Computed values

According to r²SCAN, RbThReN4 (P2_1/m) has an n-type DOS effective mass of 1.5 m₀, an effective conduction band density of states (300 K) of 4.7e+19 per cm³, a CB1–CB2 separation of 0.28 eV, an effective hole mass of 6.0 m₀, a valence-band density-of-states effective mass of 15 m₀ and a VB effective density of states at 300 K of 1.4e+21 per cm³.